Calculated properties

Q: What does PBE0-D3(BJ)//ωB97X-D3(BJ) give for the gas-phase EI fragmentation GeOCl2 + e⁻ → [GeCl2]⁺ + O + 2e⁻ (remark: not checked against measurements)?
A: The thermochemical threshold energy at 0 K is 13.21 eV.